DFT results

Crystal	Space group	Method	Remark	Formation energy from the elements [eV/atom]
Rb2PdSSe	Cmc21	PET-MAD-S 1.6 (machine-learned potential)	-	-1.04
BC2V6	R-3, rhombohedral	PBEsol	-	-0.41
TaSi6C7	R3m, rhombohedral	PET-OMAD-S (machine-learned potential)	-	-0.16
Sn2Ge2SeS5	P21, monoclinic	r2SCAN-L	doubtful: it includes the strain energy of another functional's geometry	-0.43